fluorinated monoclinic HfO2(001) (7.6 bridging F per nm²) after a further 0.9 replacements per nm² of O by 2 F, recoil ejection of HfF from the surface, Hf at z_top − 1.70 Å (z_top = highest atom), HfF kicked as one unit along the outward normal, bonded to the surface via 3 Hf-O and 3 Hf-F, A = 1.06 nm², T = 0 K; PBEsol on r2SCAN geometries (remark: not checked against measurements); frozen-atom removal energy (to take neutral HfF far away with every atom frozen): 20.34 eV
rearranged form of amorphous Al2O3 with OH, recoil ejection of OH from the surface, kick along the outward normal to the group OH as a whole, which has 1 O-Al bond to the surface and whose O lies 0.41 Å below the highest atom, 1.11 nm² cell at 0 K; PBEsol on r2SCAN geometries (remark: not checked against measurements; a learned potential made the glass); frozen-atom removal energy (to take neutral OH far away with every atom frozen): 6.48 eV